Calculated properties

cubic perovskite KNbO3 / DFT (r2SCAN) / bulk modulus B0 195 GPa [observed: KNbO3 (perovskite, Amm2): bulk modulus 138 GPa]